First-principles data

wurtzite AlN (P63mc), Li on Al's site next to a vacancy of N, charge +2, spin 1/2, about Cs symmetry, nucleus: N with 3 Al at 1.88 to 1.90 Å and 1 Li at 2.20 Å, with the most spin
functional: HSE06 hybrid DFT
¹⁴N isotropic hyperfine coupling constant: 19.0 MHz
¹⁴N anisotropic hyperfine constant b (A∥ = a + 2b): 33.3 MHz
e²Qq/h (¹⁴N): 5.38 MHz
η: 0.03
Voronoi atomic spin population ρ: 0.708 electrons
atomic s spin population ρ$_s$ (PAW sphere): 0.016 electrons

wurtzite GaN (P63mc), Be on Ga's site next to interstitial F, charge -1, spin 1/2, about Cs symmetry, nucleus: N with 4 Ga at 1.92 to 1.97 Å, 2.64 Å from the atom with the most spin
functional: PBEsol on HSE06 geometries
¹⁴N isotropic hyperfine coupling constant: 16.6 MHz
¹⁴N anisotropic hyperfine constant b (A∥ = a + 2b): 4.59 MHz
e²Qq/h (¹⁴N): -0.29 MHz
Voronoi atomic spin population ρ: 0.088 electrons